unsupported (101) nanosheet comprising 8 cationic layers of orthorhombic Pca21-ZrO2, polar axis c, with 3 H2O taken up on each face and 1 × (H⁺ taken off on the positive face and H⁺ added on the negative face) per 37 Å² cell; r2SCAN+rVV10 (remark: not checked against measurements); average cation–H2O bond length for 1-fold coordinated H2O on the negative polar surface: 2.37 Å; avg. Bader partial charge of H2O (bound to 1 cation, negative polar surface): 0.00 e
NO* on Ru(10-15); RPBE//rev-vdW-DF2 (remark: the same calculation in rev-vdW-DF2 missed its lab check on binding energies); harmonic ΔG_ads at 200 °C, 10 Pa: -1.00 eV; harmonic ΔG_ads at 300 °C, 10 Pa: -0.74 eV; harmonic ΔG_ads at 400 °C, 10 Pa: -0.48 eV
wurtzite AlN alloyed with Zn and Si at 16.7% and 16.7% of the cation sites, respectively, (0001) film at +1% biaxial strain, one quasi-random Al32Zn8Si8N48 cell; LDA (remark: the same calculation in r2SCAN+rVV10 missed its lab check); kt²: 6.6 %
cleavage of a bond to Cl in SiClN(C(CH3)(NCH3))(CH3)* forming SiN(C(CH3)(NCH3))(CH3)* and Cl* on NiSi(111) terminated by a mixed Ni/Si layer; harmonic transition-state theory on RPBE//rev-vdW-DF2 (remark: the surface itself rearranges); log10(kf/s⁻¹) at 200 °C: 13.0; log10(kf/s⁻¹) at 300 °C: 13.1; log10(kf/s⁻¹) at 400 °C: 13.1; log₁₀(k_−1/s⁻¹), reverse step, per site with θ = 1 for each reacting adsorbate, T = 300 °C: 0.6